Computed values

| compound | symmetry | system | method | result |
|---|---|---|---|---|
| GeSi2O6 | C222 | -1% uniaxial strain along [100] | GLLB-SC | calculated smallest direct gap 8.229 eV |
| Sr2HfSnO6 | Fm-3m | - | HSE06 | calculated smallest direct gap 5.453 eV |
| In3ScO6 | R-3 | R-3 order with 12% unlike pairs | SevenNet-0 (machine-learned potential) | volume 13.0 Å³/atom |
| monoclinic In<sub>2</sub>GaAlN<sub>4</sub> | Cm, No. 8 | +1.5% uniaxial deformation along [100] | GFN1-xTB (tight binding) | volume 14.9 Å³/atom |